When CuBiSF2 (Cmcm, no. 63) is calculated with DFT (PBEsol), the static dielectric constant is 35.
When SrCaZrPbO6 (R3) is calculated with r2SCAN meta-GGA, the static dielectric constant is 22.
When yttrium niobium oxide (Y3NbO7) (C2221, no. 20) is calculated with DFT (PBEsol), the static dielectric constant is 27.
We ran DFT (PBEsol) on Be4SbAsN6 (Cm, no. 8) and found that its static dielectric constant is 11.
We ran DFT (PBEsol) on Li8SO3 (Pm-3m, no. 221) and found that its static dielectric constant is 9.
When YAl2InN4 (P2/m) is calculated with DFT (PBEsol), the static dielectric constant is 33.
When SnPbSb2O4Cl2 (Amm2, no. 38) is calculated with DFT (PBEsol), the static dielectric constant is 32.
When Ac4O4Br3Cl (I4mm, no. 107) is calculated with DFT (PBEsol), the static dielectric constant is 14.